First-principles data

Formula & System & Functional & Remark & Atoms-in-molecules (AIM) charge on that nitrogen atom [e] \\
\hline
substitutional N at the O site in amorphous InGaZnO4 & charge 0, with N bonded to Zn at 1.90 Å, In at 2.10 Å, In at 2.17 Å, In at 2.48 Å & DFT-r2SCAN & a learned potential made the glass & -1.17 \\